First-principles data

Within ωB97M-V//ωB97X-D3(BJ), gaseous BCl2(NH2) (name: aminodichloroborane) (remark: not checked against measurements; the ion is at best metastable) is found to have a vertical detachment energy of the anion of 0.64 eV.
Within CCSD(T)//ωB97X-D3(BJ), gaseous Co(O2CH) (name: (formato)cobalt) (remark: not checked against measurements; spin-contaminated) is found to have an anion vertical detachment energy (after anion rearrangement) of 2.06 eV.
gaseous BCl3(NHMe2) (name: trichloro(dimethylamine)boron) was studied in CCSD(T)//ωB97X-D3(BJ) (remark: not checked against measurements; the ion is at best metastable), where its vertical detachment energy (VDE) of the anion as a loosely bound fragment complex equals 1.95 eV.
gaseous ZnEt2(NCMe) (name: (acetonitrile)diethylzinc) was studied in ωB97M-V//ωB97X-D3(BJ) (remark: not checked against measurements; the ion is at best metastable), where its vertical detachment energy of the anion equals 1.41 eV.
Within PBE0-D3(BJ)//ωB97X-D3(BJ), gaseous HfF2 (name: hafnium difluoride) (remark: not checked against measurements) is found to have a vertical detachment energy of the anion of 1.16 eV.
Within PBE0-D3(BJ)//ωB97X-D3(BJ), gaseous 4-NCC6H4NH2 (name: 4-aminobenzonitrile) (remark: not checked against measurements; more diffuse functions might bind the anion more; the ion is at best metastable) is found to have a vertical detachment energy of the anion of 0.30 eV.
gaseous MoOCl(NH2) (name: amidochlorooxomolybdenum) was studied in ωB97M-V//ωB97X-D3(BJ) (remark: not checked against measurements), where its vertical detachment energy of the anion equals 1.66 eV.
Within PBE0-D3(BJ)//ωB97X-D3(BJ), gaseous CMe2 (name: dimethylcarbon) (remark: not checked against measurements) is found to have a vertical detachment energy of the anion of 0.41 eV.
Within ωB97M-V//ωB97X-D3(BJ), gaseous FeF(CO)3 (name: tricarbonylfluoroiron) (remark: not checked against measurements; spin-contaminated) is found to have a vertical detachment energy of the anion of 2.76 eV.
Within r²SCAN-D4//ωB97X-D3(BJ), gaseous Co2(CO)8 (name: dicobalt octacarbonyl) (remark: not checked against measurements) is found to have an anion vertical detachment energy (after anion rearrangement) of 2.86 eV.
gaseous GaH3(NH3) (name: amminetrihydridogallium) was studied in r²SCAN-D4//ωB97X-D3(BJ) (remark: not checked against measurements; the ion is at best metastable), where its vertical detachment energy (VDE) of the anion as a loosely bound fragment complex equals 1.29 eV.
Within ωB97M-V//ωB97X-D3(BJ), gaseous CoCp(N2) (name: (cyclopentadienyl)(dinitrogen)cobalt) (remark: not checked against measurements; spin-contaminated; not a one-electron transition, so may not be a spectrum's first strong band) is found to have a vertical detachment energy of the anion of 0.70 eV.
gaseous B(PH3) (name: (phosphine)boron) was studied in B2GP-PLYP-D3(BJ)//ωB97X-D3(BJ) (remark: not checked against measurements), where its vertical detachment energy of the anion equals 1.02 eV.
gaseous Cu(acac)(CNMe) (name: (acetylacetonato)(methyl isocyanide)copper) was studied in PBE0-D3(BJ)//ωB97X-D3(BJ) (remark: not checked against measurements; the ion is at best metastable), where its vertical detachment energy of the anion equals 0.93 eV.
gaseous W(NH2)2 (name: diamidotungsten) was studied in PBE0-D3(BJ)//ωB97X-D3(BJ) (remark: not checked against measurements), where its vertical detachment energy of the anion equals 0.60 eV.
gaseous RuF2(NH2) (name: amidodifluororuthenium) was studied in r²SCAN-D4//ωB97X-D3(BJ) (remark: not checked against measurements), where its vertical detachment energy of the anion equals 1.98 eV.
gaseous Et2S2 (name: diethyl disulfide) was studied in CCSD(T)//ωB97X-D3(BJ) (remark: not checked against measurements; spin-contaminated), where its vertical detachment energy of the anion equals 1.78 eV.
gaseous CH2FCH2F (name: 1,2-difluoroethane) was studied in r²SCAN-D4//ωB97X-D3(BJ) (remark: not checked against measurements; the ion is at best metastable), where its vertical detachment energy (VDE) of the anion as a loosely bound fragment complex equals 3.44 eV.
Within CCSD(T)//ωB97X-D3(BJ), gaseous Ta(SH)3 (name: tris(sulfanyl)tantalum) (remark: not checked against measurements) is found to have an anion vertical detachment energy (after anion rearrangement) of 2.04 eV.
gaseous Co(allyl)(CO)2 (name: (allyl)dicarbonylcobalt) was studied in B2GP-PLYP-D3(BJ)//ωB97X-D3(BJ) (remark: not checked against measurements; spin-contaminated), where its vertical detachment energy of the anion equals 1.55 eV.
gaseous GeEt3Cl (name: chlorotriethylgermane) was studied in ωB97M-V//ωB97X-D3(BJ) (remark: not checked against measurements; the ion is at best metastable), where its vertical detachment energy of the anion equals 1.97 eV.
Within CCSD(T)//ωB97X-D3(BJ), gaseous RuOBr (name: bromooxoruthenium) (remark: not checked against measurements) is found to have a vertical detachment energy of the anion of 3.15 eV.
gaseous OsCl (name: osmium monochloride) was studied in ωB97M-V//ωB97X-D3(BJ) (remark: not checked against measurements), where its vertical detachment energy of the anion equals 2.33 eV.
Within PBE0-D3(BJ)//ωB97X-D3(BJ), gaseous OsO2 (name: osmium dioxide) (remark: not checked against measurements; not a one-electron transition, so may not be a spectrum's first strong band) is found to have a vertical detachment energy of the anion of 2.91 eV.